Simulation summary

Formula  Symmetry  Functional  Result  experiment
orthorhombic tin dioxide (SnO2)  Pbca, orthorhombic  HSE12  calculated smallest direct gap 3.619 eV  SnO2 (tetragonal, P42/mnm): band gap = 3.6 eV
orthorhombic GaBN2  Pmc2_1, orthorhombic  TASK  calculated bandgap energy 4.7 eV  -
InGa3TiSb5  R3m  WC  total magnetic moment per atom 0.1 μ_B/atom  -
Ta2Nb2V2AsP5  Cm  DFT-PBEsol  atomic volume 15 Å^3/atom  -